Calculated properties

AgCu4Al2 [I4/mmm], (100) surface, film thickness 7.5 Å by PBEsol -> electron work function 4.2 eV
Ca2Ni [Cmcm], (001) surface, film thickness 9.9 Å by r2SCAN -> electron work function 2.7 eV